First-principles data

Task: estimate the transition-state theory with Eckart tunneling on PBE0-D3(BJ)//ωB97X-D3(BJ) result for the gas-phase reaction Ru(NH2)2F3 + NH3 → Ru(NH2)3F2 + HF (remark: the same calculation in ωB97M-V missed its lab check on rates).
Answer: log₁₀[k_∞(100 °C)/(cm³ molec⁻¹ s⁻¹)] -14.2, log₁₀[k_∞(200 °C)/(cm³ molec⁻¹ s⁻¹)] -14.1, log₁₀[k_∞(300 °C)/(cm³ molec⁻¹ s⁻¹)] -13.9 and log₁₀[k_∞(400 °C)/(cm³ molec⁻¹ s⁻¹)] -13.8

Q: What does CCSD(T)//ωB97X-D3(BJ) give for the gas-phase dissociative ionization e⁻ + MnCp(OH) → MnCp⁺ + OH + 2 e⁻ (remark: not checked against measurements)?
A: The thermochemical reaction threshold ΔE(0 K) is 11.02 eV.

Task: estimate the RPBE result for N diffusion in bulk hcp Ti (remark: the same calculation in r2SCAN missed its lab check).
Answer: substitutional N energy relative to the most stable N site there 2.54 eV and relative stability of the N interstitial (energy above the lowest-energy N state there) 0.00 eV

Q: What does PBEsol give for the band of the rock of CH3 bonded to C (mixed with the C-C stretch of CH2 bonded to C and Si; wag of CH2 bonded to C and Si; one mode per cell) at the reacting site after the step O-H* + Si(nPr)Cl3 → O-Si(nPr)Cl2* + HCl on a-SiO2 (4.1 OH/nm²) (simulation cell of 1.5 nm²) (remark: not checked against measurements; one small patch, and a learned potential made the glass; the product may have lower forms)?
A: The surface-normal component of the infrared intensity per cell is 2.9 km/mol.

Q: What does LAK with a full core hole on r²SCAN geometries give for an O atom (neighbours Ga at 1.82 Å (which has 4 O), In at 2.13 Å (5 O), Zn at 2.21 Å (5 O), In at 2.45 Å (6 O)) in a-InGaZnO (In:Ga:Zn = 2:1:1) (undefected host, quenched structure no. 5, broadening width 1 eV, energies corrected to reproduce the experimental peak in ZnO) (remark: such values missed their lab check; a learned potential made the glass)?
A: The O K-edge XAS peak position (5th of 5 peaks) is 543.1 eV.

Task: estimate the rev-vdW-DF2 result for Al(hfac) adsorbed on Al-terminated θ-CuAl2(001) precovered with 8.2 F per nm² (1.83 nm² cell, hfac: hexafluoroacetylacetonate) (remark: the surface itself rearranges; may include a further rebuilding of the surface).
Answer: adsorption-induced work function change -0.04 eV and top harmonic vibrational frequency of the adsorbed species 3129 cm^-1

Task: estimate the TASK on r²SCAN geometries result for Cd-doped InAlP2 (P-4m2, 1.4×10²¹ cm⁻³, 12.5% of In sites substituted) (ordered alloy, periodically repeated neutral dopants, lattice constants fixed at the undoped r2SCAN values, no SOC) (remark: not checked against measurements).
Answer: number of free holes per dopant atom 1

Q: What does PBEsol on HSE06 geometries give for Pt_Si-Na_i in Si (charge 0, spin 1/2, about C1 symmetry, nucleus: Pt with 4 Si at 2.32 to 2.38 Å and 1 Na at 2.67 Å, part of the defect and with the most spin) (remark: transition-metal guests' couplings missed their lab check; the ground state is unsure; the orbital term is left out, and may be large)?
A: The anisotropic ¹⁹⁵Pt hyperfine coupling constant b (A∥ = a + 2b) is 171 MHz.

Q: What does rev-vdW-DF2 give for CCO adsorbed on Mo(321) precovered with 18.9 O per nm² (1.11 nm² cell) (remark: the surface itself rearranges; the layer rearranges into a lower form than its reference; an adsorbed state may be short-lived; may include a further rebuilding of the surface)?
A: The nearest surface Mo distance from adsorbate C is 2.13 angstrom, the intramolecular C–C bond length of the adsorbed species is 1.33 angstrom and the d(C–O) in the adsorbate is 1.16 angstrom.

Task: estimate the PBEsol ΔSCF on r²SCAN+rVV10 geometries result for an N atom (bonded to 3 C, and to Hf of the surface) of intact adsorbed NMe3 on clean m-HfO2(-111) (at a coverage of 0.76/nm²) (remark: not checked against measurements).
Answer: core-level N 1s binding-energy shift (relative to N bonded to 3 C in gaseous NMe3) 0.73 eV

Q: What does HSE06 give for B on Ga's site next to Fe on Ga's site in wurtzite GaN (P63mc) (charge +1, spin 3, about C1 symmetry, nucleus: Fe with 4 N at 1.94 to 2.06 Å, part of the defect and with the most spin) (remark: a state with opposed spins is lower; not HSE06's ground state)?
A: The Voronoi atomic spin population ρ is 4.147 electrons, the s contribution to the site's PAW-sphere spin magnetisation is 0.018 electrons, the p-projected spin magnetization within the atom's PAW sphere is 0.088 electrons and the d contribution to the site's PAW-sphere spin magnetisation is 3.945 electrons.

Task: estimate the rev-vdW-DF2 result for SiI2CH3 adsorbed on the ScSi (010) face terminated by scandium and silicon (c axis shortest, b axis longest) (remark: this method missed its lab check; some starts fell apart, so it may be short-lived).
Answer: formation energy with CH4(g), SiH4(g), HI(g) and H2(g) as reference species -3.69 eV

Task: estimate the r²SCAN on HSE06 geometries result for Ga_Al-Mg_Al in AlN (charge 0, spin 1/2, about Cs symmetry, nucleus: N with 4 Al at 1.89 to 1.90 Å, 2.9 Å from the atom with the most spin, mean of 2 alike) (remark: in a test radical the isotropic part was over 25% off the all-electron value).
Answer: ¹⁴N Fermi contact hyperfine constant 3.69 MHz and ¹⁴N anisotropic hyperfine constant b (A∥ = a + 2b) 3.19 MHz

Q: What does r2SCAN give for fcc Cu Σ5(210)[001] STGB (Se on a host site at the boundary) (GB doped with 1 Se per 0.14 nm², tension along z (GB normal) at 0 K, ε_xx = ε_yy = 0, 30-site bicrystal, min. width 3.6 Å, inter-GB distance 12 Å, ε_zz referred to the undoped bicrystal length, σ_zz > 0 for tension) (remark: a rearranged structure's, as it has already given way in part)?
A: The normal stress σ_n (ε = 12%) is 6.9 GPa, the normal stress σ_n (ε = 15%) is 9.8 GPa, the normal stress σ_n (ε = 18%) is 12.0 GPa, the normal stress σ_n (ε = 21%) is 14.0 GPa and the normal stress σ_n (ε = 21.75%) is 14.5 GPa.

Q: What does LAK on r²SCAN geometries give for a Ga atom (neighbours O at 1.91, 1.96 and 1.96 Å; H at 1.67 Å; nearest metal Ga at 2.64 Å; 1.67 Å from the defect) at an O vacancy with one H 2.2 Å away (charge 0; as H on metal; the missing O was bonded to 3 Ga; the metals nearest to the vacant site are Ga at 1.6 Å, Ga at 1.7 Å, Ga at 2.4 Å, Ga at 3.7 Å and Ga at 3.7 Å) in amorphous In-Ga-Zn oxide (In:Ga:Zn = 1:4:1) (remark: a learned potential made the glass; this form is never the stable one in HSE06)?
A: The atomic s spin population ρ_s in the PAW sphere is -0.007 electrons, the p-projected spin density integrated over the atomic PAW sphere is 0.073 electrons and the net spin of d character in the atom's projector augmented-wave sphere is 0.024 electrons.

Task: estimate the optB88-vdW//rev-vdW-DF2 result for AlH(CH3)2Cl(a) → AlH(CH3)2(a) + Cl(a) on the Al-terminated (10-11) face of Ni2Al3 (remark: the same calculation in rev-vdW-DF2 missed its lab check; an earlier saddle may be higher).
Answer: intrinsic activation energy of the surface step, from the adsorbed reactant 0.16 eV